formula, space group, case, functional, remark, result
MgSb2, "Cmce, no. 64", -, SOGGA, doubtful, density of states within about 0.4 eV of the Fermi level 0.229 states/eV per atom
NbW2Mo4, Fmmm, "(110) surface, 3.9 Å film", r²SCAN, -, work function 4.15 eV
CaLaPdCu, Pm, -, optB88-vdW, -, volume 24.0 Å³/atom
VMnFeAl, "F-43m, no. 216", "(110) slab, 6.0 Å thick", vdW-DF2, doubtful, density of states within about 0.2 eV of the Fermi level 0.967 states/eV per atom; spin polarisation near the Fermi level -41.76 %; largest spin moment on one atom 3.069 μB
ZrTaC, "C2/m, no. 12", "(110) slab, 9.1 Å thick", HSE, -, work function 2.85 eV
VPtB, Cmcm, "(001) surface, 5.8 Å film", GGA-PBEsol, -, work function 4.44 eV
ZrS2I2, C2/m, "neutral Zr vacancy, 30-atom cell", optB88-vdW, doubtful, net spin moment of the cell 0.467 μB; largest spin moment on one atom 0.236 μB
SrPdSb, -, "(11-20)-oriented film, ≈9-Å-thick layer with the outermost Sb substituted by P, indices in the ordered crystal's lattice basis", BLYP, -, density of states within about 0.2 eV of the Fermi level 0.774 states/eV per atom
YRh2GaSi, "P4/nmm, no. 129", "Hf substitutional on Y, 1/8 substitution", rev-vdW-DF2, -, density of states within about 0.4 eV of the Fermi level 0.466 states/eV per atom
Na2TlAs, "P21/m, no. 11", "neutral Na-on-Tl antisite, 32-atom simulation cell, with respect to the elemental phases", DFT-LDA, doubtful: it includes the strain energy of another functional's geometry, formation energy -0.17 eV
rock salt CdS, -, "Sc substitutional on Cd, 1/16 substitution", GGA-PBEsol, doubtful, net spin moment of the cell 0.467 μB; largest spin moment on one atom 0.019 μB
ScIn2AlO6, R3, "neutral Al-on-In antisite (site 2 of 2), 40-atom cell, from the pure elements", rev-vdW-DF2, doubtful: it includes the strain energy of another functional's geometry, formation energy -3.43 eV
NpOS, "P4/nmm, no. 129", "neutral O vacancy, 24-atom simulation cell, with respect to the elemental phases", r²SCAN, doubtful: the cell isn't fully relaxed, formation energy 2.95 eV
MoNiCu, "P-6m2, no. 187", -, HISS, -, density of states within about 0.2 eV of the Fermi level 0.276 states/eV per atom; mean Fermi velocity 6.177 10⁵ m/s
Pd2InGa, P4/mmm, "Cd substituting for In, 1 in 8", GGA-PBEsol, -, substitution energy -0.04 eV
Ba3NiO4, "R-3c, no. 167", "B substitutional on Ni, 1/4 substitution", r²SCAN, -, lattice constant a 7.794 Å; lattice constant c 16.62 Å; mean distance from the doped site to its 3 nearest neighbours 1.395 Å; change in volume per atom -1.169 %